Formula  Symmetry  System  Theory  Remark  Result
CrTlS₂  #166  -  DFT-PBE  not the ground state; doubtful: it includes the strain energy of another functional's geometry  heat of formation -0.58 eV per atom
AgHgH3  Pm-3m  on the lattice of NaHgH3  DFT-PBEsol  -  density of states within about 0.2 eV of the Fermi energy 0.207 states/eV per atom
CrWO₆  #123  -  MACE-MPA-0 (machine-learned potential)  -  elastic constant C44 48.20 GPa; isotropic Poisson ratio (VRH) 0.237; polycrystalline P-wave velocity 7.104 km s⁻¹; transverse sound velocity vt of the polycrystalline aggregate 4.169 km s⁻¹; Debye temperature from elastic constants 573.9 K
PtW₂Ge₅  #123  -  PET-OMat-S (machine-learned potential)  -  average volume per atom 16.4 Å³/atom